At the r²SCAN+U level, CsCuAsO$_{4}$ (#12) shows a Bader volume averaged over Cs sites of 37.3 Å³, a Bader volume averaged over Cu sites of 12.4 Å³, a Bader volume averaged over As sites of 7.6 Å³ and a Bader volume averaged over O sites of 16.1 Å³.
According to HSE06, CePd2Sn2 (P21/m) has a calculated bandgap of 0.0 eV.
According to r²SCAN+rVV10 shifted to the HSE06 gap, C21H21ClSn (R3) has a lowest photon energy with direct absorption coefficient α$_{dir}$ ≥ 1 μm⁻¹ of 4.50 eV, a calculated optical absorption onset relative to E$_{g}$ of 0.03 eV, a lowest photon energy with direct absorption coefficient α$_{dir}$ ≥ 10 μm⁻¹ of 4.53 eV, a direct-transition absorption coefficient α(589 nm) of 0.00 per μm and an ideal solar conversion efficiency of a 0.5 micron thick PV cell without phonon-assisted absorption of 0.0 %.
According to r2SCAN, the W-Mo compound W$_{3}$Mo (#65) has a bandgap calculated with spin–orbit coupling (SOC) of 0.00 eV.
At the r2SCAN level, the Pt-Sn compound Pt$_{8}$Sn (#139) shows a volume per atom of 16 Å³/atom.
According to r²SCAN+U, the strontium copper platinum oxide Sr$_{2}$CuPtO$_{6}$ (#87) has a size of the Cu NMR quadrupolar coupling C$_{Q}$ of 81.2 MHz and a Cu NQR frequency ν$_{NQR}$ (highest line) of 40.6 MHz.
At the r2SCAN level, the Mg-Hf-Zn compound MgHf$_{4}$Zn (#123) shows an interband ε$_{2}$ at 0.5 eV of 40, an interband ε$_{2}$ at 0.75 eV of 34, an interband ε$_{2}$ at 1 eV of 23, an interband ε$_{2}$ at 1.25 eV of 31, an interband ε$_{2}$ at 1.5 eV of 27 and an interband ε$_{2}$ at 2 eV of 21.
According to r2SCAN, the Ti-Ir-In compound Ti$_{3}$Ir$_{4}$In (#123) has an interband ε$_{2}$ at 0.5 eV of 29, an interband ε$_{2}$ at 0.75 eV of 26, an interband ε$_{2}$ at 1 eV of 31, an interband ε$_{2}$ at 1.25 eV of 21, an interband ε$_{2}$ at 1.5 eV of 20 and an interband ε$_{2}$ at 2 eV of 24.